## InAlS3 (R32)
MACE-MPA-0 (machine-learned potential) results
C44: 24.95 GPa
largest normal-mode wavenumber at the simulation cell's Brillouin-zone center: 337.5 cm⁻¹
Poisson's ratio (Hill): 0.339
longitudinal sound speed in the polycrystalline material: 5.573 km/s
polycrystalline shear wave velocity: 2.750 km/s
θ_D^el: 338.4 K

## ordered ZnSe0.5Te0.5 (P3m1), silver on the zinc site (next to 3 Se and 1 Te), 1/18 substitution
PBEsol results
ΔE_sub: 1.21 eV

## Hf4C3N (R-3m), (11-20)-oriented surface, 6.6 Å thick
SevenNet-l3i5 (machine-learned potential) results
specific surface energy: 2.88 J/m2

## Sc2InN3 (P-3m1), mercury on the indium site, +3% (0001) biaxial strain ({111} of the parent cubic lattice), 1 out of 4 replaced
LDA results
calculated widest gap in the density of states around E_F: 0.978 eV
calculated gap between the highest occupied and lowest unoccupied levels: 0.000 eV

## IrPdSi2 (Pmn2_1), (100)-oriented surface, 3.5 Å thick
PBE results
electronic density of states near the Fermi level (within about 0.4 eV): 0.610 states/eV per atom

## ordered GaTe0.5Se0.5 (R3m), 2D form, 1L
PET-OMat-S+D3(BJ) (machine-learned potential) results
cleavage energy: 0.30 J/m2

## Heusler Co2MnSi (Fm-3m), (110) surface, 3.9 Å film
LDA results
vacuum work function: 4.98 eV

## zinc-blende ZnSe (F-43m), neutral Zn vacancy, 32-atom cell
PBEsol results
average outward relaxation of the first-neighbor shell around the defect: -0.159 Å
largest host-atom relaxation distance: 0.159 Å